Calculated properties

## hexagonal Cr6 Ge3 Sb2 Si1 Ti6 in #174, double counting: fixed, bands: pbesol, kelvin: 600
PBEsol+DMFT at 600 K with a fixed double counting, paramagnetic results
paramagnetic DMFT band gap: 0.0 eV
mass renormalisation factor within DMFT: 1.70
γ per formula unit (DMFT): 92.7 mJ/(mol K²)
largest persistent on-site moment along one axis in the paramagnetic DMFT solution: 0.85 Bohr magnetons
largest single-axis instantaneous local moment from dynamical mean-field theory: 2.17 Bohr magnetons